the −1% strained Ag₃Pd/Ag(111) surface at 150 °C was studied in VASP (RPBE), where its d-band centre equals -3.70 eV, its lowest exchange energy with the second layer equals -0.27 eV, its M-CO stretch of atop CO equals 406 cm⁻¹ and its CO coverage equals 0.023 ML.
the Pt₃Al/Re/Rh(111) slab strained by +2% and held at 50 °C was studied in our DFT code (PBE), where its d-band centre equals -3.02 eV, its lowest exchange energy with the second layer equals 0.58 eV, its CO adsorption energy equals -1.39 eV, its M-CO stretch of atop CO equals 454 cm⁻¹ and its C-O stretch of atop CO equals 2058 cm⁻¹.
Within our DFT code (PBE), the Pt₃Rh/Pd/Pt(111) slab strained by +2% and held at 50 °C is found to have a d-band centre of -2.08 eV, a lowest exchange energy with the second layer of -0.33 eV, a CO adsorption energy of -2.09 eV, a M-CO stretch of atop CO of 520 cm⁻¹ and a C-O stretch of atop CO of 2039 cm⁻¹.
the −0.2% strained Pd₃Au/Pd(111) surface at 60 °C was studied in RPBE, where its d-band centre equals -1.71 eV, its lowest exchange energy with the second layer equals 0.34 eV and its CO adsorption energy equals -1.59 eV.
Ir(111) (ε = −2%, T = 400 °C) was studied in our DFT code (PBE), where its d-band centre equals -2.46 eV, its lowest exchange energy with the second layer equals 0.00 eV, its C-O stretch of atop CO equals 2053 cm⁻¹ and its CO coverage equals 0.25 ML.
Pd/Rh(111) with an interlayer of Ni (150 °C) was studied in VASP (RPBE), where its d-band centre equals -1.94 eV, its lowest exchange energy with the second layer equals 0.54 eV, its M-CO stretch of atop CO equals 388 cm⁻¹ and its CO coverage equals 0.079 ML.
Within our DFT code (PBE), Pd3Pt/Ag/Pd(111) at −0.5% strain, 0 °C is found to have a d-band centre of -1.73 eV, a lowest exchange energy with the second layer of 0.21 eV, a CO adsorption energy of -1.82 eV and a CO coverage of 0.50 ML.
Within VASP (RPBE), the Rh/Ir(111) slab with an applied strain of −1% is found to have a d-band centre of -1.85 eV, a lowest exchange energy with the second layer of -0.04 eV, a height of OH above the scaling line of -0.04 eV and an overpotential of oxygen reduction of 1.22 V.
Pd/Ir(111) at −2% strain was studied in RPBE, where its d-band centre equals -2.34 eV, its lowest exchange energy with the second layer equals 0.73 eV and its height of OH above the scaling line equals 0.07 eV.
Rh₃Ru/Ir(111) (ε = +2%) was studied in our DFT code (PBE), where its d-band centre equals -1.99 eV, its lowest exchange energy with the second layer equals -0.30 eV, its height of OH above the scaling line equals -0.16 eV and its overpotential of oxygen reduction equals 1.66 V.
Within VASP (RPBE), Pt(111) covered with a layer of Cu₃Au is found to have a d-band centre of -1.79 eV, a lowest exchange energy with the second layer of -0.51 eV, a height of OH above the scaling line of -0.49 eV and an overpotential of oxygen reduction of 1.63 V.
Pt/Rh(111) at +2% strain was studied in our DFT code (PBE), where its d-band centre equals -2.51 eV, its lowest exchange energy with the second layer equals 0.30 eV, its height of OH above the scaling line equals 0.13 eV and its overpotential of oxygen reduction equals 0.640 V.
Pt/Pd/Rh(111) at −1.5% strain was studied in VASP (RPBE), where its d-band centre equals -2.21 eV, its lowest exchange energy with the second layer equals 0.07 eV, its height of OH above the scaling line equals 0.22 eV, its overpotential of oxygen reduction equals 0.375 V and its overpotential of hydrogen evolution equals 0.07 V.
Within our DFT code (PBE), Ir/Ru/Pt(111) (ε = +0.5%) is found to have a d-band centre of -2.20 eV, a lowest exchange energy with the second layer of 0.19 eV, a height of OH above the scaling line of -0.05 eV and an overpotential of oxygen reduction of 1.28 V.
Within our DFT code (PBE), Pt/Pd/Ru(0001) is found to have a d-band centre of -2.35 eV, a lowest exchange energy with the second layer of -0.04 eV, a height of OH above the scaling line of 0.41 eV and an overpotential of oxygen reduction of 0.388 V.
the +2% strained Ru₃Sn/Ru(0001) surface at 200 °C was studied in our DFT code (PBE), where its d-band centre equals -1.48 eV, its lowest exchange energy with the second layer equals 2.21 eV, its CO adsorption energy equals -1.86 eV and its CO coverage equals 0.50 ML.
the Pt₃Ge/Ir/Rh(111) slab strained by −2% and held at 150 °C was studied in RPBE, where its d-band centre equals -2.82 eV, its lowest exchange energy with the second layer equals 0.66 eV and its CO adsorption energy equals -0.844 eV.
Within VASP (RPBE), Pt/Ir(111) with an interlayer of Rh (110 °C) is found to have a d-band centre of -2.33 eV, a lowest exchange energy with the second layer of 0.41 eV, a M-CO stretch of atop CO of 475 cm⁻¹, a desorption temperature of 283 K and a CO coverage of 0.23 ML.
Within RPBE, strained Pd/Pt(111) (+0.5%) at T = 400 °C is found to have a d-band centre of -1.82 eV, a lowest exchange energy with the second layer of -0.04 eV and a CO adsorption energy of -1.54 eV.
the Pt₃Ag/Rh/Ir(111) slab strained by +2% and held at 150 °C was studied in VASP (RPBE), where its d-band centre equals -2.09 eV, its lowest exchange energy with the second layer equals 0.52 eV, its C-O stretch of atop CO equals 2058 cm⁻¹ and its CO coverage equals 0.25 ML.
Au3Pd/Ir(111), 150 °C was studied in our DFT code (PBE), where its d-band centre equals -3.63 eV, its lowest exchange energy with the second layer equals 0.82 eV, its C-O stretch of atop CO equals 2071 cm⁻¹ and its desorption temperature equals 295 K.
Within our DFT code (PBE), Pd3Zn/Ir(111) at −0.3% strain, 180 °C is found to have a d-band centre of -2.36 eV, a lowest exchange energy with the second layer of 0.58 eV, a C-O stretch of atop CO of 2056 cm⁻¹ and a CO coverage of 0.50 ML.
Within VASP (RPBE), Pt3Pd/Rh/Pd(111) at −2% strain is found to have a d-band centre of -2.24 eV, a lowest exchange energy with the second layer of 0.17 eV, a height of OH above the scaling line of 0.13 eV, an overpotential of oxygen reduction of 0.662 V and an overpotential of hydrogen evolution of 0.14 V.
Within our DFT code (PBE), Rh on Ru(0001) is found to have a d-band centre of -2.10 eV, a lowest exchange energy with the second layer of 0.35 eV, an overpotential of oxygen reduction of 1.29 V, an overpotential of hydrogen evolution of 0.25 V and a dissolution potential of 0.823 V.